We ran r²SCAN+rVV10 on r²SCAN geometries on one impact of a neutral 25 eV Ar atom on fluorinated m-HfO2(-111) (18.3 F/nm²) (incident along the normal, aimed at a point 0.1 Å from the middle of the widest gap between the top atoms, on a line that passes 1.73 Å from F 1.0 Å above the top and 1.85 Å from F 0.3 Å above the top, slab at 0 K) (remark: not checked against measurements; one trajectory, not a mean; too near zero to tell its sign) and found that its residual energy change ΔE (relaxed slab and departed species at rest minus unperturbed slab and free projectile) is 0.02 eV.
When the gas-phase reaction Nb(NEt2)5 → NbH(NEt2)4 + EtN=CHMe is calculated with PBE0-D3(BJ) (remark: not checked against measurements), the ΔH‡_298K for a single step is 143.4 kJ/mol and the entropy change from reactants to transition state at 298 K and 1 bar, one step is -3 J/(mol K).